When Ti2HfO6 (I4_1/amd, no. 141) (gap: G0W0) is calculated with derived from HSE06, and from the Bethe-Salpeter equation (on r²SCAN's bands, from G0W0's gap), with any spin-orbit correction, the photon energy of the first bright exciton, with its try's spin-orbit shift is 3.77 eV. We ran derived from HSE06, and from the Bethe-Salpeter equation (on r²SCAN's bands, from G0W0's gap), with any spin-orbit correction on MoO3 (P4mm) (gap: G0W0) and found that its photon energy of the first bright exciton, with its try's spin-orbit shift is 1.66 eV. We ran derived from HSE06, and from the Bethe-Salpeter equation (on r²SCAN's bands, from G0W0's gap), with any spin-orbit correction on NbNa3O4 (I-43m, no. 217) and found that its photon energy of the first bright exciton, with its try's spin-orbit shift is 5.25 eV.